Computed values

Compound, Symmetry, Case, Method, Result
Ba₂CoO₄, P2₁/c, -, r2SCAN+U, stabilisation of the most favourable collinear or non-collinear magnetic structure with respect to FM 9 meV per magnetic atom
ScRuP, Pnma, (001) slab, DFT-r2SCAN, γ_surf 1.96 J/m2
Cu₂AuAsTe₄, I-42m, (101) slab, r2SCAN+rVV10, γ_surf 0.43 J/m2
Ba3Lu4O9, R32, -, DFT-r2SCAN, mass density 8.06 g/cc; formation energy with respect to competing phases 8 meV/atom; cohesion energy 6.54 eV/atom
CuSCN (copper(I) thiocyanate), P6₃mc, Te_S, "the study of a defect (r2SCAN, against HSE06's band edges)", "defect formation energy E_f (EF at midgap, most favorable chemical potentials) 0.71 eV"
YPd₂Al₃, P6/mmm, -, DFT-r2SCAN, modulus of rigidity 70 GPa; modulus of elasticity in tension 177 GPa
ordered CdTe₀.₂S₀.₈, I-4m2, -, DFT-r2SCAN, E_form -0.74 eV/atom
Ba₃La₂Ti₂Nb₂O₁₅, P321, no spin, DFT-r2SCAN, mass density 6.22 g/cc; cohesion energy 6.67 eV/atom
Zr₃SnO₈, I-42m, -, DFT-r2SCAN, ε_STH − ε_VBM 2.22 eV; self-trapping energy EST of a hole 0.633 eV
In₄Te₃ (tetraindium tritelluride), Pnnm, -, DFT-r2SCAN, modulus of rigidity 16 GPa; modulus of elasticity in tension 39 GPa
BaLa₂Ru, Pmmn, -, DFT-r2SCAN, E_form -0.20 eV/atom
Ca4Ta6O19, I23, Mo on Ta's site, "r2SCAN, against HSE06's band edges", donor CTL below the CB minimum 1.30 eV; acceptor ionization energy ΔEA from the valence band edge 3.45 eV; depth of the deepest CTL from the closest band edge 1.30 eV